Simulation summary

Task: estimate the vdW-DF-cx result for MoIr2Rh4Ga in P4/mmm (remark: doubtful: it includes the strain energy of another functional's geometry).
Answer: alloy formation enthalpy from the P4/mmm parent compounds MoRh6Ga and MoIr6Ga 0.081 meV/atom